Calculated properties

compound  symmetry  method  remark  result
tetragonal SnAuAgIn  I-4m2, No. 119  r²SCAN  doubtful  average electron speed at the Fermi level 10.02 10⁵ m/s
Sc6Cu4AlIn  I4/mmm  PBEsol  -  incompressibility 90 GPa
tetragonal Ba2Ca2As2O  I4/mmm, No. 139  PBEsol  -  hole conductivity effective mass (directional harmonic mean) 0.197 m_e; VRH shear modulus G 32.89 GPa; Young's modulus E in the Hill approximation 80.88 GPa; C11 105.7 GPa; C12 32.77 GPa
trigonal Sb2GaN2As  P3m1, No. 156  LDA  without LO-TO splitting  highest optical phonon frequency at Γ 529 cm-1